Simulation summary

| Formula | Case | Functional | Remark | N-H bond distance [angstrom] | N-Si bond distance [angstrom] | d(N–Hf_ads) [angstrom] | Hydrogen-bond distance from the donated H to the N acceptor [angstrom] |
|---|---|---|---|---|---|---|---|
| β-Si₃N₄ (10-10) with surface densities of 4.5 nm⁻² for NH₂ and 4.5 nm⁻² for NH | surface N atom (bonded to H and Si, and to Hf of the adsorbate; donating an H bond to N; level with the adsorbate-free surface's top heavy atom) beside the adsorbed product of the step N-H* + HfCl4 → N-HfCl3* + HCl, coverage 0.76 per nm² | r2SCAN+rVV10 | the product may have lower forms | 1.02 | 1.71 | 2.01 | 2.12 |